Compound	System	Method	Remark	Result
hydroxylated (101) face of α-cristobalite (SiO2) bearing 4.9 Q³ silanols per nm²	etch step (*CH2)SiF3 + HF(g) + H2O(g) → *CH3 + H2O(g) + SiF4(g) (HF breaking the last Si-C back bond, with H2O as the proton's relay), simulation box with 1.63 nm² in-plane area	rev-vdW-DF2//r2SCAN+rVV10	not checked against measurements	ΔE_ads of the co-adsorbed reactant pair (negative if favorable) -1.37 eV; net energy change from isolated reactants to isolated products -1.00 eV; E(adsorbed products) − E(separated reactants) -1.59 eV; desorption energy E_des of both gas-phase products 0.58 eV
amorphous Si3N4 with 4.3 NH2 and 4.3 NH per nm²	etch step (*N)SiF3 + HF(g) + HF(g) → *NH + HF(g) + SiF4(g) (HF breaking the last Si-N back bond, with a second HF as the proton's relay; once the site has reacted with 2 HF), one Si at the site coordinated before the step to F at 1.58, 1.58 and 1.58 Å and N at 1.67 Å, 1.16 nm² simulation cell	r2SCAN+rVV10	not checked against measurements; a proton is already shared or passed in the adsorbed state; one patch of a glass that a learned potential made; one site of one small amorphous model; the surface is metastable, as it has a lower form	pre-reaction coadsorption energy of both molecules, negative when bound -1.77 eV